Relaxed structures from a DFT study of a vacancy of Sb in GaSb (F-43m)

They can include metastable forms, forms that only their symmetry keeps from distorting, and reference structures, such as a clean host or a free molecule. Many lattices were held, and may come from another functional. Learned potentials proposed many of the starting structures, and made any amorphous part.

A supercell with the defect (108 Ga and 107 Sb atoms, charge +1), relaxed in r2SCAN:
215
Lattice="0.0002 0 -18.3959 18.3976 0 -0.0002 0 -18.3979 0" pbc="T T T"
Ga 6.129 -12.261 -18.393
Ga 3.077 -9.182 -18.389
Ga 9.187 -9.183 -18.394
Ga 15.331 -9.192 -18.393
Ga 0.006 -6.129 -18.39
Ga 12.25 -6.13 -18.393
Ga 3.091 -3.062 -18.356
Ga 9.134 -3.085 -18.36
Ga 6.146 -6.012 -18.273
Sb 13.815 -16.856 -16.872
Sb 1.492 -16.841 -16.887
Sb 7.61 -16.822 -16.905
Sb 4.59 -13.797 -16.87
Sb 10.73 -13.785 -16.867
Sb 16.858 -13.778 -16.869
Sb 1.54 -10.72 -16.862
Sb 7.66 -10.725 -16.864
Sb 13.784 -10.713 -16.862
Sb 16.868 -7.662 -16.86
Sb 10.704 -7.64 -16.855
Sb 1.533 -4.59 -16.852
Sb 13.799 -4.604 -16.867
Sb 10.764 -1.57 -16.895
Sb 16.87 -1.534 -16.869
Sb 4.609 -7.64 -16.845
Sb 4.619 -1.518 -16.791
Sb 7.579 -4.368 -16.635
Ga 9.45 -18.126 -15.602
Ga 3.025 -18.358 -15.369
Ga 12.293 -15.306 -15.357
Ga 9.133 -6.098 -15.353
Ga 15.355 -18.387 -15.341
Ga 6.094 -15.324 -15.304
Ga 18.385 -15.313 -15.335
Ga 3.066 -12.263 -15.33
Ga 9.19 -12.259 -15.331
Ga 15.331 -12.243 -15.337
Ga 0.018 -9.183 -15.325
Ga 6.131 -9.195 -15.324
Ga 12.242 -9.183 -15.327
Ga 3.094 -6.09 -15.324
Ga 15.336 -6.133 -15.326
Ga 0.003 -3.056 -15.318
Ga 12.313 -3.051 -15.314
Ga 6.2 -2.594 -14.867
Sb 4.62 -16.937 -13.812
Sb 16.87 -16.859 -13.797
Sb 10.764 -16.833 -13.761
Sb 1.555 -13.82 -13.802
Sb 7.662 -13.802 -13.805
Sb 13.806 -13.787 -13.794
Sb 4.599 -10.732 -13.798
Sb 10.723 -10.732 -13.797
Sb 16.883 -10.732 -13.795
Sb 7.663 -7.662 -13.792
Sb 13.81 -7.681 -13.799
Sb 1.555 -7.642 -13.79
Sb 10.774 -4.643 -13.836
Sb 16.871 -4.606 -13.797
Sb 4.618 -4.518 -13.781
Sb 1.544 -1.532 -13.798
Sb 13.845 -1.535 -13.796
Ga 6.202 -0.464 -12.739
Ga 3.091 -15.372 -12.269
Ga 15.335 -15.334 -12.265
Ga 0.019 -12.283 -12.268
Ga 6.131 -12.271 -12.27
Ga 12.241 -12.283 -12.265
Ga 3.068 -9.202 -12.262
Ga 9.19 -9.205 -12.262
Ga 15.33 -9.226 -12.256
Ga 18.383 -6.154 -12.257
Ga 6.095 -6.138 -12.295
Ga 0.003 -0.012 -12.274
Ga 12.313 -0.016 -12.279
Ga 9.134 -15.367 -12.245
Ga 12.299 -6.167 -12.235
Ga 3.018 -3.107 -12.223
Ga 15.355 -3.082 -12.249
Ga 9.487 -3.365 -11.965
Sb 7.579 -17.094 -10.964
Sb 4.619 -1.549 -10.813
Sb 1.533 -16.875 -10.741
Sb 13.799 -16.861 -10.726
Sb 4.61 -13.824 -10.748
Sb 10.701 -13.826 -10.74
Sb 16.869 -13.802 -10.734
Sb 13.783 -10.754 -10.731
Sb 1.541 -10.743 -10.733
Sb 7.66 -10.738 -10.732
Sb 4.592 -7.664 -10.727
Sb 10.732 -7.682 -10.726
Sb 16.857 -7.689 -10.724
Sb 1.488 -4.625 -10.706
Sb 7.61 -4.642 -10.689
Sb 13.816 -4.611 -10.72
Sb 10.774 -1.494 -10.687
Sb 16.871 -1.534 -10.725
Ga 6.146 -15.455 -9.319
Ga 9.133 -18.375 -9.232
Ga 0.005 -15.337 -9.202
Ga 12.25 -15.335 -9.201
Ga 3.078 -12.283 -9.204
Ga 9.187 -12.282 -9.201
Ga 15.332 -12.274 -9.2
Ga 0.006 -9.213 -9.193
Ga 6.131 -9.202 -9.203
Ga 12.265 -9.217 -9.187
Ga 9.218 -6.162 -9.169
Ga 15.341 -6.152 -9.179
Ga 3.055 -6.139 -9.192
Ga 12.299 -3.096 -9.164
Ga 18.383 -3.074 -9.177
Ga 6.095 -3.036 -9.193
Ga 3.094 -0.007 -9.241
Ga 15.336 -0.004 -9.198
Sb 4.609 -16.883 -7.691
Sb 10.703 -16.873 -7.691
Sb 16.868 -16.869 -7.669
Sb 7.646 -13.864 -7.732
Sb 1.537 -13.803 -7.671
Sb 13.793 -13.805 -7.672
Sb 4.601 -10.738 -7.67
Sb 10.72 -10.746 -7.665
Sb 16.862 -10.739 -7.665
Sb 1.533 -7.675 -7.656
Sb 7.658 -7.677 -7.654
Sb 13.792 -7.676 -7.655
Sb 4.592 -4.604 -7.667
Sb 1.555 -1.541 -7.689
Sb 7.662 -1.539 -7.669
Sb 13.81 -1.532 -7.65
Sb 10.732 -4.605 -7.649
Sb 16.857 -4.607 -7.642
Ga 6.135 -12.296 -6.163
Ga 3.077 -15.339 -6.149
Ga 9.187 -15.334 -6.148
Ga 15.33 -15.335 -6.139
Ga 0.002 -12.27 -6.135
Ga 12.265 -12.269 -6.134
Ga 3.071 -9.206 -6.125
Ga 9.199 -9.208 -6.123
Ga 15.335 -9.205 -6.126
Ga 0.007 -6.138 -6.117
Ga 6.13 -6.128 -6.13
Ga 12.265 -6.144 -6.114
Ga 3.068 -3.068 -6.129
Ga 9.19 -3.069 -6.126
Ga 15.33 -3.075 -6.105
Ga 0.018 -0.006 -6.149
Ga 6.13 -0.006 -6.136
Ga 12.242 -0.003 -6.148
Sb 1.54 -16.867 -4.611
Sb 7.659 -16.864 -4.606
Sb 13.783 -16.867 -4.619
Sb 4.6 -13.801 -4.608
Sb 10.721 -13.798 -4.612
Sb 16.861 -13.799 -4.606
Sb 1.531 -10.732 -4.599
Sb 7.652 -10.731 -4.6
Sb 13.794 -10.732 -4.599
Sb 4.602 -7.661 -4.593
Sb 10.72 -7.667 -4.585
Sb 16.862 -7.666 -4.592
Sb 1.542 -4.598 -4.588
Sb 7.66 -4.599 -4.593
Sb 13.783 -4.599 -4.578
Sb 4.599 -1.533 -4.599
Sb 10.723 -1.533 -4.599
Sb 16.883 -1.536 -4.599
Ga 15.33 -18.391 -3.089
Ga 0.006 -15.329 -3.079
Ga 6.129 -15.334 -3.07
Ga 12.264 -15.324 -3.08
Ga 3.071 -12.26 -3.072
Ga 9.198 -12.256 -3.075
Ga 15.334 -12.262 -3.07
Ga 0.002 -9.196 -3.062
Ga 12.266 -9.197 -3.062
Ga 15.331 -6.131 -3.058
Ga 6.131 -3.061 -3.061
Ga 3.066 0 -3.068
Ga 9.19 0.001 -3.072
Ga 6.135 -9.169 -3.036
Ga 3.078 -6.127 -3.049
Ga 9.187 -6.131 -3.049
Ga 0.019 -3.062 -3.048
Ga 12.241 -3.066 -3.048
Sb 16.858 -16.86 -1.554
Sb 4.59 -16.858 -1.535
Sb 10.73 -16.861 -1.547
Sb 1.532 -13.788 -1.543
Sb 7.657 -13.785 -1.547
Sb 13.792 -13.79 -1.542
Sb 4.6 -10.723 -1.53
Sb 10.721 -10.72 -1.534
Sb 16.861 -10.726 -1.533
Sb 1.537 -7.66 -1.528
Sb 13.792 -7.659 -1.526
Sb 7.646 -7.599 -1.468
Sb 4.61 -4.582 -1.507
Sb 10.701 -4.591 -1.506
Sb 16.869 -4.597 -1.53
Sb 1.555 -1.528 -1.512
Sb 7.661 -1.525 -1.53
Sb 13.806 -1.537 -1.545
Ga 12.293 -18.371 -0.026
Ga 18.385 -18.394 -0.019
Ga 3.053 -15.326 -0.006
Ga 9.214 -15.303 -0.029
Ga 15.34 -15.316 -0.017
Ga 0.005 -12.253 -0.003
Ga 12.264 -12.251 -0.008
Ga 15.335 -3.065 0.002
Ga 6.094 -0.026 -0.007
